Simulation summary

Formula  System  Method  Remark  Computed bandgap energy [eV]
wurtzite CaO with 8 Be for Ca in 16 formula units  one quasi-random cell, stress-free, space group P1  HSE06 on r²SCAN+rVV10 geometries  not checked against measurements; the wurtzite cell is probably only metastable; the wurtzite cell's phonons weren't tested  5.38